Calculated properties

BaH2 (Pnma)
functional: PET-MAD (a learned potential that was trained on r2SCAN), at its own relaxed structure and not DFT's
ΔEf: -0.66 eV per atom
experiment: formation enthalpy = -42.7 kcal/mol (298 K)